Computed values

| Compound | Functional | Remark | per-path rate constant for adatom hopping on the terrace at 25 °C [s⁻¹] | per-path rate constant for adatom hopping on the terrace at 100 °C [s⁻¹] | per-path rate constant for adatom hopping on the terrace at 250 °C [s⁻¹] | per-path rate constant for adatom hopping on the terrace at 400 °C [s⁻¹] |
|---|---|---|---|---|---|---|
| Al self-adatom at a close-packed step on Al(100) | transition-state theory on r2SCAN+rVV10 | this method missed its lab check on barriers | 190 | 26000 | 7.1e+06 | 1.6e+08 |
| Ni adatom at a close-packed Mo(110) step | transition-state theory on RPBE with r2SCAN+rVV10's prefactor | the same calculation in r2SCAN+rVV10 missed its lab check on barriers | 210000 | 4.9e+06 | 1.8e+08 | 1.3e+09 |
| Ir/Ir(111), single adatom at an A-type step with alternating Ir and Ta edge atoms | transition-state theory on RPBE with r2SCAN+rVV10's prefactor | the same calculation in r2SCAN+rVV10 missed its lab check on barriers; the added element's arrangement is assumed | 24000 | 970000 | 6.6e+07 | 6.8e+08 |
| a single Ru adatom at an A step (with a square microfacet), with Ag in every third site of its edge, of Ru(0001) | transition-state theory on PBEsol | the same calculation in r2SCAN+rVV10 missed its lab check on barriers; the adatom is metastable, as it's lower once it enters or rearranges the surface; the added element's arrangement is assumed | 5.5e-05 | 0.13 | 900 | 120000 |